Calculated properties

Compound; Symmetry; System; Functional; Remark; Voronoi spin population of the atom [electrons]
ordered Hf0.5Zr0.5O2; Pc, #7; pair made of a C-on-O substitution and a Ga-on-Hf substitution (C_O–Ga_Hf), polar orthorhombic phase, Hf and Zr in alternate (001) planes, charge 0, spin 1/2, on the O site with 2 Hf and 1 Zr at a mean 2.11 Å, about C1 symmetry, nucleus: C with 1 O at 1.44 Å, 1 Ga at 1.90 Å and 1 Zr at 2.31 Å, part of the defect and with the most spin; r²SCAN on HSE06 geometries; this charge is never the stable one; 0.757
zinc-blende silicon carbide; -; Si self-interstitial (Si_i), 3C polytype, charge +3, spin 1/2, about C3v symmetry, nucleus: C with 4 Si at 1.87 to 1.89 Å, 6.45 Å from the atom with the most spin, mean of 6 alike; r²SCAN on HSE06 geometries; the cell is far too small for this state; 0.003
hexagonal lanthanum oxide; P-3m1, #164; Cr-on-La substitution (Cr_La), charge +1, spin 1, about C3v symmetry, nucleus: Cr with 4 O at 1.77 to 1.82 Å, part of the defect and with the most spin; DD-PBE0 on HSE06 geometries; -; 1.882
o-hafnium oxide; Pca2_1, #29; pair made of a C-on-O substitution and a Si-on-Hf substitution (C_O–Si_Hf), charge -1, spin 1/2, on the O site with 4 Hf at a mean 2.18 Å, about C1 symmetry, nucleus: Hf with 6 O at 2.05 to 2.29 Å and 1 C at 2.42 Å, 2.42 Å from the atom with the most spin; r²SCAN on HSE06 geometries; "this charge is never the stable one; the electron may be partly the host's own"; 0.005
gallium phosphide; -; pair made of a P vacancy and H in an interstitial position (V_P–H_i), charge +1, spin 1/2, about Cs symmetry, nucleus: Ga with 4 P at 2.36 Å, 3.86 Å from the atom with the most spin; PBEsol on HSE06 geometries; this charge is never the stable one; 0.020
cubic yttrium oxide; -; Zn-on-Y substitution (Zn_Y), charge +1, spin 1, on the Y site with 6 O at a mean 2.28 Å, about C2 symmetry, nucleus: Y with 6 O at 2.24 to 2.33 Å, 2.26 Å from the atom with the most spin, mean of 2 alike; PBEsol on HSE06 geometries; a lower, rearranged state exists; -0.011
monoclinic ZrO2; P21/c; Ge on Zr's site next to interstitial F, charge 0, spin 1/2, about C1 symmetry, nucleus: Zr with 7 O at 2.08 to 2.36 Å and 1 F at 2.15 Å, 2.21 Å from the atom with the most spin; r²SCAN on HSE06 geometries; a lower, rearranged state exists; -0.013
silicon; -; pair made of a substitutional Zn dopant and Cr in an interstitial position (Zn_Si–Cr_i), charge -1, spin 5/2, about C3v symmetry, nucleus: Si with 4 Si at 2.36 Å, 4.59 Å from the atom with the most spin, mean of 3 alike; DD-PBE0 on HSE06 geometries; -; 0.011